GGA-PBEsol gives MgZnSnSe4 (space group I-4) (under +2.25% shear between [001] and [100]) a mean distance to the nearest neighbour of 2.482 Å, a shortest distance from Sn to its first shell of neighbours of 2.551 Å and a longest distance from Sn to its first shell of neighbours of 2.560 Å.
GGA-PBE gives ZrNiP (space group P-62m) an energy of formation of -1.08 eV per atom.